First-principles data

scalar-relativistic r2SCAN run on pair of neutral Mn atoms in vacuum, lowest electronic state found, relative to the separated-atom limit (remark: not checked against measurements) finished: pair potential V(r) at r = 0.2 Å = 11456.8 eV, pair potential V(r) at r = 0.25 Å = 6953.6 eV, pair potential V(r) at r = 0.3 Å = 4449.3 eV, pair potential V(r) at r = 0.35 Å = 3002.1 eV, pair potential V(r) at r = 0.4 Å = 2122.0 eV, pair potential V(r) at r = 0.45 Å = 1536.8 eV
PBEsol run on O_i in the asymmetric Σ23 (40.5°) (5 1̄4 3)/(5̄ 1̄3 6) GB, bcc Mo, site ranked 73 of 86 by stability with a machine-learned interatomic potential (1 = most stable), 0.66 solute atoms/nm² (remark: not checked against measurements; it moved off that site as it relaxed) finished: segregation energy E_seg, referenced to the lowest-energy site in bulk Mo (negative means segregation is favorable) = -1.08 eV
HSE06//r2SCAN+rVV10 run on monolayer MoS₂ with 5.7 × 10¹⁴ cm⁻² of its sulfur atoms replaced by fluorine, periodic surface cell, 1.40 nm² in area (remark: a rebuilt layer, which a real surface needn't reach) finished: valence band edge of the slab, referenced to the vacuum level = -5.95 eV, conduction band minimum of the slab relative to vacuum = -5.21 eV
RPBE on r2SCAN+rVV10 geometries run on W adatom on free-standing single-layer 1H-MoS₂ under 4% biaxial tensile strain, with one S vacancy in the top face and one in the bottom face as close as possible (remark: not checked against measurements; assumes that the spin changes freely) finished: through-plane migration barrier across the sheet from the landing site = 2.07 eV
LAK on r2SCAN geometries run on amorphous In-Ga-Zn oxide (In:Ga:Zn = 1:3:6), O atom (bonded to 1 In and 3 Zn at 1.94 to 2.13 Å), defect-free, quenched sample 1 (remark: such values missed their lab check; a learned potential made the glass) finished: ¹⁷O NMR quadrupolar coupling parameter C_Q = -1.77 MHz
r2SCAN+rVV10 run on polar o-ZrO₂ co-doped with cation-site La (3.12%) and anion-site F (1.56%), zero stress, single Zr₃₁LaO₆₃F SQS, homogeneous polarization switching via Pbcm, O ions crossing the cation planes (remark: not checked against measurements) finished: ferroelectric switching energy barrier = 126.0 meV per formula unit, total energy change on polarization reversal with the dopant configuration frozen = -0.1 meV per formula unit, ½ΔP on switching, c-axis component = 65.8 μC cm⁻²
CCSD(T)//ωB97X-D3(BJ) run on gaseous MoF2Cl2, name: dichlorodifluoromolybdenum (remark: not checked against measurements) finished: vertical ionisation energy (VIE) = 9.30 eV, adiabatic ionization energy = 9.06 eV, E(neutral) − E(anion) with both at the neutral equilibrium geometry = 1.52 eV, adiabatic electron affinity = 2.66 eV, VDE of the anion = 3.71 eV
ωB97M-V//ωB97X-D3(BJ) run on gaseous HfEt(NMe2)3, name: tris(dimethylamido)(ethyl)hafnium (remark: the ion is at best metastable) finished: weight of Hf-centered 5d orbitals in the relaxed anion's excess-electron orbital = 48 %, weight of Hf-centered 6s orbitals in the relaxed anion's excess-electron orbital = 20 %, weight of C-centered 2p orbitals in the relaxed anion's excess-electron orbital = 4 %, fraction of the excess-electron orbital not spanned by the occupied free-atom shells at the anion equilibrium geometry = 17 %, root-mean-square radius of the excess electron's orbital at the optimized anion geometry = 2.5 Å
rev-vdW-DF2 run on reaction Rh(acac)(cod)* → Rh(cod)* + acac* on Rh(111) precovered with 5.1 H per nm², 1.57 nm² cell, acac: acetylacetonate, cod: 1,5-cyclooctadiene (remark: this method missed its lab check on clean surfaces' barriers; DFT didn't follow the whole path; an earlier saddle may be higher; the clean surface's value is doubtful) finished: ΔE_TS relative to the clean surface (gas-phase reference for both) = 0.08 eV
HSE06 run on InGaZnO₄ (IGZO) (P2/m, #10), hafnium–vacancy complex (Hf_In–V_O), cation-ordered model, In site with 6 nearest-neighbour O averaging 2.19 Å, O site with 1 Ga and 3 In nearest neighbours averaging 2.15 Å, net spin moment 1 μB for charge +2 and 0 μB for charge +1, metastable structure for charge +1 (remark: one charge is never the lowest (negative U); the pair isn't bound at some charges) finished: (2+/+) double donor level above the valence band = 2.57 eV, (2+/+) double donor level below the conduction band = 0.45 eV
HSE06-D3//r2SCAN+rVV10 run on SiH3(NMe2) adsorbed on fluorinated monoclinic ZrO2(-111), with 18.0 F per nm², coverage 0.75 × 10¹⁴ cm⁻², molecular state (remark: not checked against measurements; the surface is metastable, as it has a lower form; a bond of the surface opens) finished: E_ad (negative values indicate attraction to the surface) = -0.78 eV
r2SCAN+rVV10 run on unsupported slab model of β-Ga₂O₃(2̄01) built from 6 cation layers of the C2/m crystal, Miller indices referred to a 12.2 × 3.0 × 5.8 Å cell, under -2% biaxial strain, clean surfaces (remark: this method missed its lab check) finished: Δd_1,2/d_bulk (cation layers counted from the surface, average of both surfaces) = -28.0 %, Δd_2,3/d_bulk (cation layers counted from the surface, average of both surfaces) = 6.2 %, Δd_3,4/d_bulk (cation layers counted from the surface, average of both surfaces) = -0.6 %
r2SCAN+rVV10 run on isolated GaN(101̄0) slab of 6 cation planes built from the P6_3mc wurtzite phase, 2×1 lateral supercell (A = 33 Å²), top and bottom surfaces each carrying 2 H₂O (remark: not checked against measurements) finished: eff. coordination no., cation layer 1 from the surface, avg. of both faces = 4.0, eff. coordination no., cation layer 2 from the surface, avg. of both faces = 4.0, eff. coordination no., cation layer 3 from the surface, avg. of both faces = 4.0
r2SCAN run on interstitial O in a non-crystalline In-Ga-Zn mixed oxide (In:Ga:Zn = 2:3:1 by moles of metal), at a site where it rests at charge 0 as a peroxide ion, with O bonded to Ga at 1.95 Å, In at 2.11 Å, and O bonded to Ga at 2.09 Å, In at 2.17 Å, In at 2.27 Å (remark: a learned potential made the glass; not checked against measurements, and a related check on crystals missed; the RPA puts such levels lower in energy; one site in one model) finished: (0/2−) transition level below the conduction band = 1.01 eV
RPBE ΔSCF on r2SCAN+rVV10 geometries run on (2×2)-O/Ru(0001) (0.25 ML, hcp hollow), surface Ru atom (bonded to 9 Ru, and to Cl of the adsorbate; 1.2 Å below the adsorbate-free surface's top heavy atom; one of 2 alike) beside intact adsorbed TaCl5, adsorption density 0.99 nm⁻² (remark: its lab check passed, but had no case like this) finished: E_B(Ru 3d5/2) (E_F = 0, calibrated to one experimental line) = 279.67 eV, ruthenium 3d5/2 core-electron binding energy shift (ΔCEBE) from the same level in the substrate = -0.33 eV
r2SCAN run on HfO₂:Pb (6.25 cat%) in the monoclinic P21/c phase with compensating V_O on 3.12% of sites, cell and ions relaxed to zero stress, single Hf₃₀Pb₂O₆₂ SQS cell (remark: not checked against measurements) finished: mean optical dielectric constant = 4.69
r2SCAN run on amorphous 3:1:2 indium-gallium-zinc oxide, Zn atom (bonded to 4 O; 2.70 Å from the defect) at interstitial H (charge -1; as a hydroxyl; nearest metals In at 2.4 Å, In at 2.5 Å, Ga at 2.6 Å, Zn at 2.7 Å and Zn at 2.8 Å) (remark: not checked against measurements; a learned potential made the glass; metals trap two of the electrons, and in HSE06 such forms are almost never as stable as charge +1; without the cell's charged background, about 0.2 eV higher per unit of positive charge; with the core hole its sign may differ) finished: initial-state Zn 1s core-level binding energy shift relative to the Zn average in the defect-free film = -0.04 eV, Zn 1s binding energy shift without final-state effects, relative to the same atom in the absence of the defect = 0.65 eV
r2SCAN-D4//PBE0-D3(BJ) run on gas-phase reaction InCp3 + H2O → InCp2(OH) + CpH (remark: not checked against measurements) finished: enthalpy of reaction at 298 K = 19.4 kJ mol⁻¹
rev-vdW-DF2 run on stack of MoSe2, MoSe2 and WSe2 (bottom to top) in AbA BcB CaC stacking, site order bottom to top, uppercase = anion, coherently strained layers (remark: not checked against measurements) finished: van der Waals gap between the facing atomic planes of layers 1 and 2 from the bottom = 3.155 Å, van der Waals gap between the facing atomic planes of layers 2 and 3 from the bottom = 3.173 Å
HSE06 run on La3Ru8B6 (Fmmm), r2SCAN structure, axes a < b < c finished: ballistic conductance per unit area across the (001) plane = 0.318 ×10¹⁵ S/m², ballistic conductance per unit area across the (100) plane = 0.464 ×10¹⁵ S/m², ballistic conductance per unit area across the (010) plane = 0.347 ×10¹⁵ S/m², ballistic conductance per unit area across the (110) plane = 0.453 ×10¹⁵ S/m², ballistic conductance per unit area across the (101) plane = 0.462 ×10¹⁵ S/m², ballistic conductance per unit area across the (011) plane = 0.373 ×10¹⁵ S/m²
PBEsol run on molybdenum at the coincidence-lattice interface of rhodium (111) with the aluminum-terminated (0001) face of α-phase Al₂O₃, 1 solute per 0.75 nm², 3:1 surface unit cell match, twist angle 30°, Al₂O₃ strain -2.2% and -2.2% (remark: not checked against measurements; an idealized interface, with no sites tried inside the Al2O3; the cell's two interfaces act on each other across the thin layer) finished: lowest segregation energy, referenced to a substitutional site in bulk Rh (negative values favour segregation) = -0.30 eV
scalar-relativistic r2SCAN run on He–Ca pair (neutral atoms, isolated), lowest electronic state found, positive when Ca carries the partial positive charge finished: permanent dipole moment (PDM) at R = 0.25 Å = 0.49 D, permanent dipole moment (PDM) at R = 0.3 Å = 0.43 D, permanent dipole moment (PDM) at R = 0.35 Å = 0.42 D, permanent dipole moment (PDM) at R = 0.4 Å = 0.51 D, permanent dipole moment (PDM) at R = 0.45 Å = 0.70 D, permanent dipole moment (PDM) at R = 0.5 Å = 0.95 D
r2SCAN+rVV10 run on fluorine-functionalized amorphous SiO₂ at a coverage of 4.1 F/nm², reaction HfCp(NMe2)3 → Hf(C5H5)(NMe2)2* + NMe2* (opening one of the surface's Si-O bonds; HfCp(NMe2)3 = (cyclopentadienyl)tris(dimethylamido)hafnium), 1.45 nm² of surface per supercell (remark: one patch of a glass that a learned potential made; the slab has a lower form) finished: d_Hf-O (new bond, product state) = 2.01 Å, d_N-Si (new bond, product state) = 1.68 Å
CCSD(T)//PBE0-D3(BJ) run on gas-phase reaction SbH2(iBu) → SbH + isobutane (remark: not checked against measurements; the products need a change of spin) finished: enthalpy of activation at 298 K (one step) = 176.0 kJ mol⁻¹